Computed values

LiCa2In (space group Fm-3m) / DFT-PBE / density 2.90 g/cm3 / energy above the convex hull of competing phases -12 meV per atom / E$_{coh}$ 2.25 eV atom⁻¹ / total DOS at the Fermi energy 0.64 per eV per atom